HSE06 hybrid DFT predicts that β-MnO2 (+1.5% biaxial strain in the (001) plane) has a strain normal to the (001) plane of -0.873 %.

MACE-MPA-0 (machine-learned potential) gives UNi5Al2 [I4/mmm] a volume of 13.1 Å³/atom.

PET-OMAD-S (machine-learned potential) gives MgZnSiAl2 [I4mm] a shear modulus (Hill average) of 18.05 GPa, a Young's modulus (Hill average) of 49.73 GPa, an elastic constant C11 of 83.72 GPa, an elastic constant C12 of 59.33 GPa, an elastic constant C13 of 48.87 GPa and an elastic constant C33 of 139.0 GPa.

r2SCAN meta-GGA predicts that tetragonal LaGaOSe2 [No. 129] has a volume of 21.4 Å³/atom.

MACE-MPA-0 (machine-learned potential) gives hexagonal Zr3Ti3CoSeS [No. 174] a volume of 16.8 Å³/atom.

r2SCAN+rVV10 gives SnZnHf2O6 [R3] an onset of strong absorption (10 per μm) of 3.629 eV, a reflectance at 589 nm of 12.72 %, a refractive index at 589 nm of 2.109, an extinction coefficient at 589 nm of 0.000, a refractive index at 193 nm of 2.473 and an extinction coefficient at 193 nm of 1.130.

DFT (PBEsol) predicts that monoclinic Zr2NbW8 [No. 12] (at 6 GPa) has a volume of 16.2 Å³/atom.

HSE06 hybrid DFT gives monoclinic KRbCd2Sb2Cl12 [No. 5] (on the lattice of KRbCd2Ir2Cl12) a computed smallest direct gap of 4.211 eV.